Simulation summary

With PET-OMat-S (machine-learned potential), we obtain for Sc3HfC2S2(11-20) (space group P3m1) (t_film = 8.5 Å) a surface energy of 1.8 J/m2. With HSE, we obtain for Zn3Cd5S8 (space group Pm) a mean distance from Cd to its 4 nearest neighbours of 2.537 Å and a mean distance from Zn to its 4 nearest neighbours of 2.377 Å. With GGA-PBEsol, we obtain for the (10-10) surface of IrCo2NiGa4 (space group R-3m) (3.6 Å film) a work function of 4.4 eV. Calculations on Cd2SiGeP4 (space group I-4) with HSE yield an elastic Debye temperature of 370.9 K. Calculations on Sr4Pt2Cu6PbAs7 (space group Cm) (far pair) with HSE yield a density of states within about 0.4 eV of the Fermi level of 0.295 states/eV per atom. With r²SCAN, we obtain for SnGe2SiTe5S3 (space group P1) a formation energy of -0.2 eV/atom. With HSE, we obtain for a neutral missing lanthanum atom (v_La) in LaNiSiN (space group P4/nmm) (32-atom supercell, referenced to the pure elements) (remark: doubtful: it includes the strain energy of another functional's geometry) a formation energy of 4.8 eV. With LDA, we obtain for Pd5Zn(10-10) (space group P-62m) (t_film = 16.3 Å) a density of states within about 0.2 eV of the Fermi level of 1.565 states/eV per atom.